Calculations on HfCl4 adsorbed on bare Pd(111) (coverage 0.95 per nm², intact) with rev-vdW-DF2 (remark: the same calculation in r2SCAN+rVV10 missed its lab check) yield an adsorption energy E_ads (negative = exothermic) of -1.78 eV. Calculations on N2/C54-TiSi2(001), clean surface (molecular adsorption, coverage 0.64 nm⁻²) with RPBE (remark: not checked against measurements; may include a relaxation of the slab itself; the thin slab distorts; the surface is metastable, as it has a lower form; a bond of the surface opens) yield an adsorption energy E_ads (negative = exothermic) of 0.00 eV. With rev-vdW-DF2, we obtain for adsorbed CH3CCH on Al/Rh-terminated RhAl(110) (remark: this method missed its lab check) an E_ads (negative if bound) of -2.31 eV and an E_f (vs. CH4(g), H2(g)) of 2.52 eV. Calculations on BMe3 adsorbed on fluorinated monoclinic HfO2(-111), with 18.3 F per nm² (molecular adsorption, coverage 0.76 nm⁻²) with r²SCAN+rVV10 (remark: not checked against measurements; the surface is metastable, as it has a lower form) yield an adsorption energy E_ads (negative = exothermic) of -0.43 eV. Calculations on InMe3 adsorbed on hydroxylated rutile SnO2(110), with 4.7 terminal OH and 4.7 bridging OH per nm² (coverage 0.78 per nm², intact) with ωB97M-V//r²SCAN+rVV10 (remark: not checked against measurements; depends on the slab's thickness; at best metastable, as a reacted form is lower in r2SCAN+rVV10) yield an adsorption energy E_ads (negative = exothermic) of -0.89 eV. Calculations on W(NtBu)2(NMe2)2 adsorbed on bare cubic TaN(100), distorted (molecular adsorption, coverage 0.65 nm⁻²) with rev-vdW-DF2 (remark: the same calculation in r2SCAN+rVV10 missed its lab check; the thin slab distorts; the surface is metastable, as it has a lower form; at best metastable, as a reacted form is lower in r2SCAN+rVV10; a bond of the surface opens) yield an adsorption energy E_ads (negative = exothermic) of -3.91 eV. With ωB97M-V//r²SCAN+rVV10, we obtain for Mo(NtBu)2(NMe2)2 adsorbed on β-Si3N4(0001) with 6.0 NH2 and 6.0 NH per nm² (molecular adsorption, coverage 0.67 nm⁻²) (remark: not checked against measurements) an adsorption energy E_ads (negative = exothermic) of -0.87 eV. Calculations on HCl adsorbed on chlorinated α-Al2O3(0001), with 5.1 terminal Cl and 5.1 bridging OH per nm² (molecular adsorption, coverage 0.73 nm⁻²) with RPBE-D3//r²SCAN+rVV10 (remark: not checked against measurements) yield an adsorption energy E_ads (negative = exothermic) of -0.08 eV. Calculations on RuCpEt(CO)2 adsorbed on α-cristobalite SiO2(101) with 4.9 single silanols per nm² (molecular adsorption, coverage 0.61 nm⁻²) with ωB97M-V//r²SCAN+rVV10 (remark: the same calculation in r2SCAN+rVV10 missed its lab check) yield an adsorption energy E_ads (negative = exothermic) of -0.77 eV. With RPBE-D3//r²SCAN+rVV10, we obtain for CF4 on an initially clean, non-crystalline InGaZnO4 surface (molecular adsorption, coverage 0.86 nm⁻²) (remark: not checked against measurements; one small patch, and a learned potential made the glass) an adsorption energy E_ads (negative = exothermic) of -0.22 eV. Calculations on aniline adsorbed on bare NiSi(010), in the setting Pnma, whose b is the shortest axis (molecular adsorption, coverage 0.89 nm⁻²) with rev-vdW-DF2 (remark: not checked against measurements; may include a relaxation of the slab itself; the thin slab distorts; the surface is metastable, as it has a lower form) yield an adsorption energy E_ads (negative = exothermic) of -1.90 eV. With RPBE//rev-vdW-DF2, we obtain for C2H2 on Si-terminated NiSi2(111) (remark: the same calculation in rev-vdW-DF2 missed its lab check) an E_ads (negative if bound) of -1.28 eV and an E_f (vs. CH4(g), H2(g)) of 3.26 eV.